Simulation summary

amorphous InGaZnO4 of low density (5.53 g/cm³), In atom (neighbours O at 2.07, 2.12, 2.18 and 2.34 Å; nearest metal Ga at 3.28 Å; 2.12 Å from the defect) with the most spin in its sphere at an O vacancy with one H 2.6 Å away (charge 0; as H on metal; the missing O was bonded to 4 In; the metals nearest to the vacant site are In at 2.1 Å, In at 2.2 Å, In at 2.6 Å, In at 2.7 Å and Ga at 3.6 Å) by HSE06 on r2SCAN geometries (remark: not checked against measurements; a learned potential made the glass; this method's Ga and In couplings were 30 to 70% too small in two measured radicals; the isotropic part lacks core polarization; this form is never the stable one in HSE06) => ¹¹⁵In isotropic hyperfine coupling constant 2871 MHz, smallest-magnitude eigenvalue of the In-115 hyperfine matrix 2776 MHz, middle eigenvalue of the In-115 hyperfine matrix (ordered by magnitude) 2779 MHz, largest-magnitude principal value of the ¹¹⁵In hyperfine tensor 3056 MHz